Calculated properties

Formula; Symmetry; Case; Functional; Remark; Orbital magnetoresistance with the field perpendicular to the current (three-axis average, field × mean free path = 100 T nm) [%]; Orbital magnetoresistance with the field perpendicular to the current (three-axis average, field × mean free path = 1000 T nm) [%]; Longitudinal Lorentz-force magnetoresistance Δρ/ρ0 (three-axis mean, B × mean free path = 100 T nm) [%]; Longitudinal Lorentz-force magnetoresistance Δρ/ρ0 (three-axis mean, B × mean free path = 1000 T nm) [%]
CaIr2Ge2; I4/mmm; r2SCAN structure; LAK + Boltzmann transport with a constant mean free path; not checked against measurements; 0.46; 16; 0.17; 7.5
Zr2Ni7; C2/m, monoclinic; r2SCAN-optimized geometry with lattice parameters a < c < b; HSE06 + Boltzmann transport with a constant mean free path; not checked against measurements; 2.4; 60; 1.2; 21
ZrBeSi; P63/mmc, hexagonal; DFT-r2SCAN optimised crystal structure; r2SCAN+SOC + Boltzmann transport with a constant mean free path; not checked against measurements; 9.2; 180; 5.3; 58
Li7Pb2; P-3m1, trigonal; DFT-r2SCAN optimised crystal structure; r2SCAN+SOC + Boltzmann transport with a constant mean free path; not checked against measurements; 0.70; 28; 0.19; 4.6
NiAs-type ScTe; P63/mmc; r2SCAN structure; HSE06 + Boltzmann transport with a constant mean free path; "not checked against measurements; without dispersion, so weakly bound layers or chains may lie too far apart"; 0.55; 25; 0.26; 11
thiospinel NiCo2S4; -; DFT-r2SCAN optimised crystal structure; LAK + Boltzmann transport with a constant mean free path; not checked against measurements; 2.5; 41; 0.68; 9.5
Lu4PdGa12; Im-3m; r2SCAN structure; HSE06 + Boltzmann transport with a constant mean free path; not checked against measurements; 9.1; 250; 5.4; 41
SrCu2Sb2; P4/nmm, tetragonal; DFT-r2SCAN optimised crystal structure; r2SCAN+SOC + Boltzmann transport with a constant mean free path; not checked against measurements; 3.3; 120; 0.41; 7.2
Ca4In2N; I41/amd; r2SCAN structure; HSE06 + Boltzmann transport with a constant mean free path; not checked against measurements; 1.2; 38; 0.036; 0.33
Sc4Ru7Ge6; Im-3m; r2SCAN structure; HSE06 + Boltzmann transport with a constant mean free path; not checked against measurements; 4.4; 88; 2.6; 23
NaTl; Fd-3m, cubic; DFT-r2SCAN optimised crystal structure; r2SCAN + Boltzmann transport with a constant mean free path; "not checked against measurements; the lattice has imaginary phonons at 295 K in one or more functionals"; 3.3; 91; 2.3; 40
PdTl2; I4/mcm, tetragonal; DFT-r2SCAN optimised crystal structure; LAK + Boltzmann transport with a constant mean free path; not checked against measurements; 3.0; 87; 1.4; 28
CaCu2P2; I4/mmm, tetragonal; DFT-r2SCAN optimised crystal structure; LAK + Boltzmann transport with a constant mean free path; not checked against measurements; 2.0; 58; 0.61; 7.9
KNb4O6; P4/mmm; r2SCAN structure; HSE06 + Boltzmann transport with a constant mean free path; not checked against measurements; 0.32; 14; 0.079; 3.2
B2 LaMg; Pm-3m, cubic; DFT-r2SCAN optimised crystal structure; LAK + Boltzmann transport with a constant mean free path; not checked against measurements; 0.38; 12; 0.17; 6.3
CrB-type YGe; Cmcm; r2SCAN structure, axes c < a < b; LAK + Boltzmann transport with a constant mean free path; not checked against measurements; 0.64; 29; 0.40; 18
Pd5InSe; P4/mmm, tetragonal; DFT-r2SCAN optimised crystal structure; PBEsol + Boltzmann transport with a constant mean free path; not checked against measurements; 1.3; 37; 0.74; 17
YAgSi; P-62m, hexagonal; DFT-r2SCAN optimised crystal structure; r2SCAN + Boltzmann transport with a constant mean free path; not checked against measurements; 3.2; 110; 0.91; 16
Ti3AlC; Pm-3m, cubic; DFT-r2SCAN optimised crystal structure; LAK + Boltzmann transport with a constant mean free path; "not checked against measurements; the lattice has imaginary phonons at 295 K in one or more functionals"; 0.22; 15; 0.026; 1.0
YPdSi; Pmmn, orthorhombic; r2SCAN-optimized geometry with lattice parameters a < c < b; r2SCAN + Boltzmann transport with a constant mean free path; not checked against measurements; 2.3; 46; 0.83; 11
BaNi2P2; I4/mmm, tetragonal; DFT-r2SCAN optimised crystal structure; PBEsol + Boltzmann transport with a constant mean free path; not checked against measurements; 0.93; 32; 0.25; 9.5
TiRuGe; Ima2, orthorhombic; DFT-r2SCAN optimised structure, c0 < a0 < b0; LAK + Boltzmann transport with a constant mean free path; not checked against measurements; 1.7; 43; 0.54; 9.1
LaPtIn; P-62m, hexagonal; DFT-r2SCAN optimised crystal structure; r2SCAN+SOC + Boltzmann transport with a constant mean free path; not checked against measurements; 2.0; 61; 1.0; 21
LiMgPdSn; F-43m; r2SCAN structure; r2SCAN + Boltzmann transport with a constant mean free path; not checked against measurements; 0.61; 21; 0.51; 17
CaCdGe; P-62m, hexagonal; DFT-r2SCAN optimised crystal structure; PBEsol + Boltzmann transport with a constant mean free path; not checked against measurements; 3.4; 120; 0.98; 15
rock-salt ScSb; Fm-3m, cubic; DFT-r2SCAN optimised crystal structure; HSE06 + Boltzmann transport with a constant mean free path; "not checked against measurements; without dispersion, so weakly bound layers or chains may lie too far apart"; 1.4; 79; 0.099; 1.6
HfRhGe; P-62m, hexagonal; DFT-r2SCAN optimised crystal structure; PBEsol + Boltzmann transport with a constant mean free path; not checked against measurements; 1.5; 56; 0.73; 18
L12 TiPd3; -; DFT-r2SCAN optimised crystal structure; HSE06 + Boltzmann transport with a constant mean free path; not checked against measurements; 0.68; 38; 0.15; 0.57
BaGa2H2; P-3m1, trigonal; DFT-r2SCAN optimised crystal structure; r2SCAN + Boltzmann transport with a constant mean free path; "not checked against measurements; its Fermi surface is small, so slight doping could change this greatly"; 3.4; 170; 0.85; 21
PtTe2; P-3m1, trigonal; DFT-r2SCAN optimised crystal structure; r2SCAN+SOC + Boltzmann transport with a constant mean free path; "not checked against measurements; without dispersion, so weakly bound layers or chains may lie too far apart"; 1.7; 63; 1.3; 47
2H-CaGe2; -; DFT-r2SCAN optimised crystal structure; r2SCAN+SOC + Boltzmann transport with a constant mean free path; not checked against measurements; 2.3; 120; 0.70; 16
A15 Mo3Pt; -; DFT-r2SCAN optimised crystal structure; r2SCAN+SOC + Boltzmann transport with a constant mean free path; "not checked against measurements; the lattice has imaginary phonons at 295 K in one or more functionals"; 3.6; 71; 1.3; 21